First-principles data

compound, symmetry, functional, magnetic moment per atom [μB/atom]
Cs2HfI6, Fm-3m, HSEsol, 0.00
RhSiAs, Pmn21, r²SCAN+rVV10, 0.00
La2CH2, P-3m1, DFT-PBE, 0.00
Ba3In2Pb2, Immm, DFT (r2SCAN), 0.00